First-principles data

crystal, functional, remark, density [g/cm³], Young's modulus [GPa], mean coordination of the cations, mean bond length [Å], formation energy [eV/atom]
"a-Al–Mg–O (28.7 at.% Al, 14.1 at.% Mg and 57.2 at.% O)", r²SCAN+rVV10, a learned potential made the glass, 3.027, 140, 4.57, 1.878, -3.14
"a-Si–Zn–Ge–O (20.3 at.% Si, 12.8 at.% Zn, 4.5 at.% Ge and 62.4 at.% O)", r²SCAN+rVV10, a learned potential made the glass, 3.351, 69.2, 4.10, 1.765, -2.43